formula & space group & case & method & remark & result \\
\hline
Cs2YbBr4 & I4/mmm & - & mTASK & doubtful & reciprocal of the direction-averaged inverse hole effective mass 3.415 m₀ \\
CrMo2N6W2Zr & #149 & - & MS-PBEl & - & electronic DOS in a window of about ±0.4 eV centered on the Fermi energy 0.485 states/eV per atom \\
Ta-W-Cr compound TaWCr4 & #216 & neutral Cr vacancy, 24-atom supercell, referenced to the pure elements & r²SCAN & - & E_f 2.07 eV \\
CaMnRhP2 & I-4m2 & (100) surface, 7.9 Å film & r²SCAN & doubtful: it includes the strain energy of another functional's geometry & surface energy σ 1.24 J m⁻² \\
Mg-Ir-Cu compound Mg3Ir2Cu & #65 & - & r²SCAN & - & average volume per atom 14.8 A^3/atom \\
Co-Pd compound Co13Pd & #8 & neutral Co vacancy (site 1 of 13), calculated in a cell of 42 atoms & PBEsol & - & mean radial shift ⟨Δr⟩ of the defect's first neighbours (negative if inward) -0.026 Å; maximum host-atom displacement 0.053 Å \\
MgRu6As4 (magnesium ruthenium arsenide) & #187 & Fe on the Ru site (4-fold site), substituted fraction x = 1/18 & SevenNet-l3i5 (machine-learned potential) & - & substitution energy 0.11 eV \\
Ni2CuAl3 & P21/m & neutral Al-on-Ni antisite (site 1 of 2), 24-atom cell, from the pure elements & AM05 & doubtful: it includes the strain energy of another functional's geometry & E_f 2.18 eV \\
Hf2GaC & R-3m & neutral Hf vacancy, 28-atom cell & HISS & - & electronic DOS in a window of about ±0.4 eV centered on the Fermi energy 0.304 states/eV per atom \\
Au-Ag-Cu-In compound Au2AgCuIn & #160 & (11-20)-oriented surface, film thickness 4.5 Å & HSE06 & - & electronic DOS in a window of about ±0.2 eV centered on the Fermi energy 0.254 states/eV per atom \\
Ti3Ga2N (titanium gallium nitride) & #213 & (001)-oriented surface, film thickness 8.5 Å & r²SCAN+rVV10 & doubtful: it includes the strain energy of another functional's geometry & surface energy σ 2.42 J m⁻² \\
WMoS2Te2 & - & Se substituting for S (next to 1 Mo and 2 W) in a sheet, 1 in 12 & HISS & doubtful & electron affinity 3.27 eV \\
LaCoPdSb2 (lanthanum cobalt palladium antimonide) & #129 & (110)-oriented surface, film thickness 6.8 Å & MACE-MPA-0 (machine-learned potential) & - & surface energy σ 0.83 J m⁻² \\
MnFe3Al2B4 (manganese iron aluminum boride) & #8 & - & SevenNet-l3i5 (machine-learned potential) & - & polycrystalline transverse sound velocity 4.023 km/s; Debye temperature (elastic) 640.0 K \\
As3BGa3N & #8 & - & PET-OMat-S (machine-learned potential) & - & Voigt–Reuss–Hill shear modulus 44.51 GPa; Hill Young's modulus EH 110.9 GPa; νH 0.246; polycrystalline P-wave velocity 5.032 km/s; polycrystalline transverse sound velocity 2.919 km/s; Debye temperature (elastic) 366.4 K \\
Zr6C3N2 & C2/m & (110) surface, 4.7 Å film & PBEsol & - & electronic DOS in a window of about ±0.2 eV centered on the Fermi energy 0.599 states/eV per atom \\
Mg2STe & #160 & (11-20)-oriented surface, film thickness 12.8 Å & HISS+SOC & - & valence band maximum below the vacuum level 6.17 eV \\
Mg-Au-Ag compound Mg2AuAg & #225 & (110)-oriented surface, film thickness 6.9 Å & HSE06 & - & calculated Eg 0.00 eV \\
Ru-Rh-Pt compound Ru4RhPt3 & #99 & - & r²SCAN & - & a-axis length 2.702 Å; length of lattice vector c 15.56 Å; density 15.97 g/cm³; mean nearest-neighbour (NN) spacing 2.656 Å; min. internuclear distance 2.591 Å \\
As3BiIr4S4 & #146 & - & r²SCAN & - & ΔHf -0.57 eV/atom \\
Ti7TaC4 & R3m & neutral C vacancy (next to 6 Ti), 24-atom cell, from the pure elements & TM & doubtful: it includes the strain energy of another functional's geometry & E_f 3.00 eV \\
Mn3AgN (manganese silver nitride) & #115 & neutral N vacancy, calculated in a cell of 30 atoms & HSE03 & - & total spin moment per cell 0.001 μ_B; largest local spin magnetic moment μ_spin 3.979 μ_B \\
phosphonium bromide & #129 & two-dimensional structure, 1-layer-thick film & TASK & - & valence band maximum below the vacuum level 6.68 eV \\
L12 CrPt3 & - & Hf on the Pt site, substituted fraction x = 1/24 & PBEsol & doubtful & total spin moment per cell 22.91 μ_B \\
ZrCo3Si2 (zirconium cobalt silicide) & #191 & neutral C interstitial, calculated in a cell of 36 atoms & r²SCAN & - & maximum host-atom displacement 0.252 Å \\
KCN & Cc & (010) surface, 8.7 Å film & LDA & - & electron affinity 1.11 eV \\
Mg2ZnO3 (magnesium zinc oxide) & #129 & - & HSE06 & - & a-axis length 2.990 Å; length of lattice vector c 12.70 Å; density 4.739 g/cm³; mean nearest-neighbour (NN) spacing 2.098 Å; min. internuclear distance 2.087 Å \\
Ni3Fe2Cu3 & Cmmm & - & PBEsol & - & density 9.010 g/cm³; mean nearest-neighbour (NN) spacing 2.464 Å; a-axis length 6.863 Å; b-axis lattice constant 7.252 Å; length of lattice vector c 3.543 Å; mean interatomic distance between copper and its 12 nearest neighbouring atoms 2.501 Å \\
PdAu2Al6 & Immm & (100) surface, 8.5 Å film & SG4 & - & electronic DOS in a window of about ±0.2 eV centered on the Fermi energy 0.442 states/eV per atom \\
TiTa2Nb3Ge3 (titanium tantalum niobium germanide) & #146 & - & HSE06 & - & electronic DOS in a window of about ±0.4 eV centered on the Fermi energy 0.384 states/eV per atom \\
Y6ZnSe5 (yttrium zinc selenide) & #12 & neutral interstitial Zn, 36-atom supercell, referenced to the pure elements & r²SCAN & - & E_f 3.00 eV \\
InGaS2 (indium gallium sulfide) & #11 & (010)-oriented surface, film thickness 7.3 Å & vdW-DF3-opt1 & - & calculated Eg 1.67 eV \\